Calculated properties

r²SCAN gives Co3 Se2 Sn2 (R-3m, no. 166) a wavelength (dip in reflectance) of 430 nm and a reflectance (dip in reflectance) of 44 %.
r²SCAN gives TaNb (Cmmm) a wavelength (dip in reflectance) of 570 nm and a reflectance (dip in reflectance) of 44 %.